Simulation summary

| crystal | space group | system | theory | remark | isotropic hyperfine constant a_iso of potassium-39 [MHz] | b for ³⁹K (A∥ = a + 2b) [MHz] |
|---|---|---|---|---|---|---|
| α-quartz silica | P3221 | (K(i)–C(O)) defect complex, charge +1, spin 1, about C1 symmetry, nucleus: K with 6 O at 2.43 to 2.85 Å and 1 C at 2.75 Å, part of the defect, 2.75 Å from the atom with the most spin | PBEsol on HSE06 geometries | the isotropic part lacks core polarization | 6.30 | 1.10 |
| wurtzite aluminum nitride | - | K(Al), charge +1, spin 3/2, about C3v symmetry, nucleus: K with 5 N at 2.33 to 2.92 Å, part of the defect, 2.33 Å from the atom with the most spin | r2SCAN on HSE06 geometries | a state with opposed spins is lower; the ground state is unsure; the isotropic part lacks core polarization | 16.7 | -1.42 |